DFT results

NaZnSeH (space group R-3m) by PET-OMAD-S (machine-learned potential) → lowest optical-branch frequency at the BZ center (negative for an imaginary mode) 45.92 cm^-1
Na2ThAs2 (space group P-3m1) by MACE-MPA-0 (machine-learned potential) → lowest optical-branch frequency at the BZ center (negative for an imaginary mode) 102.8 cm^-1
Ti4Pd4AgAu3 (space group Imm2) by PET-OMat-S (machine-learned potential) → lowest optical-branch frequency at the BZ center (negative for an imaginary mode) 27.93 cm^-1
Cd8Ge (space group I4/mmm) by PET-MAD-S 1.6 (machine-learned potential) → lowest optical-branch frequency at the BZ center (negative for an imaginary mode) 22.17 cm^-1
Ca2MnSbO6 (space group C2/m) by PET-OMat-S+D3(BJ) (machine-learned potential) (remark: not the ground state) → lowest optical-branch frequency at the BZ center (negative for an imaginary mode) 80.15 cm^-1
Eu2HgSeTe2 (space group I4/mmm) by SevenNet-l3i5 (machine-learned potential) → lowest optical-branch frequency at the BZ center (negative for an imaginary mode) -30.39 cm^-1
Ta5Ru (space group Cmmm) by MACE-MPA-0 (machine-learned potential) → lowest optical-branch frequency at the BZ center (negative for an imaginary mode) 84.74 cm^-1
Al9Y3N2 (space group P-3m1) by SevenNet-l3i5 (machine-learned potential) → lowest optical-branch frequency at the BZ center (negative for an imaginary mode) -144.2 cm^-1
C12H18Cd2Cl4N6Se2 (space group P-1) by PET-OMat-S+D3(BJ) (machine-learned potential) → lowest optical-branch frequency at the BZ center (negative for an imaginary mode) -46.02 cm^-1
Mn13Fe3 (space group Amm2) by MEAM (force field) → lowest optical-branch frequency at the BZ center (negative for an imaginary mode) 81.10 cm^-1
VCoSi (space group R-3m) by GGA-PBEsol → lowest optical-branch frequency at the BZ center (negative for an imaginary mode) 187.0 cm^-1
Mg2SnCdTe4 (space group C2/m) by GGA-PBEsol → lowest optical-branch frequency at the BZ center (negative for an imaginary mode) 51.03 cm^-1
Ti3MoRu2 (space group P4/mmm) by SevenNet-0 (machine-learned potential) → lowest optical-branch frequency at the BZ center (negative for an imaginary mode) 70.72 cm^-1
Pt3AgIn2 (space group P4/mmm) by PET-OMAD-S (machine-learned potential) → lowest optical-branch frequency at the BZ center (negative for an imaginary mode) 53.73 cm^-1
CsK3S2 (space group P-4m2) by GGA-PBEsol → lowest optical-branch frequency at the BZ center (negative for an imaginary mode) 56.11 cm^-1
MgNi2 (space group Pnma) by EAM (force field) → lowest optical-branch frequency at the BZ center (negative for an imaginary mode) -46.61 cm^-1
Sb4N6O (space group Pnnm) by r²SCAN+D4 → lowest optical-branch frequency at the BZ center (negative for an imaginary mode) -28.54 cm^-1, mean electronic dielectric constant ε_∞ 4.449, isotropically averaged refractive index n(λ → ∞) 2.109
HgSiSe (space group P3m1) by GGA-PBEsol → lowest optical-branch frequency at the BZ center (negative for an imaginary mode) 75.85 cm^-1
Ca3HfZrO7 (space group I4mm) by MACE-MPA-0 (machine-learned potential) → lowest optical-branch frequency at the BZ center (negative for an imaginary mode) -149.1 cm^-1
Mg3Gd2Co2 (space group C2/m) by MACE-MPA-0 (machine-learned potential) → lowest optical-branch frequency at the BZ center (negative for an imaginary mode) 91.23 cm^-1
ScAu3O6 (space group P-1) by GGA-PBEsol → lowest optical-branch frequency at the BZ center (negative for an imaginary mode) 98.57 cm^-1
FeZnTi2O6 (space group R3) by PET-OMat-S (machine-learned potential) → lowest optical-branch frequency at the BZ center (negative for an imaginary mode) 126.3 cm^-1
Sc6Bi4SeS (space group C2) by PET-MAD-S 1.6 (machine-learned potential) → lowest optical-branch frequency at the BZ center (negative for an imaginary mode) 56.42 cm^-1
La2DyAg (space group I4/mmm) by PET-OMat-S (machine-learned potential) → lowest optical-branch frequency at the BZ center (negative for an imaginary mode) 53.58 cm^-1